DFT results

| Crystal | Space group | Method | Result |
|---|---|---|---|
| tetragonal Sr4Rh4PbSi3 | I4mm, No. 107 | OFR2 | density of states within about 0.4 eV of the Fermi energy 0.540 states/eV per atom |
| Cd2HgSeTe2 | P1 | GW (G₀W₀@HSE06) | theoretical band-gap energy 0.90 eV |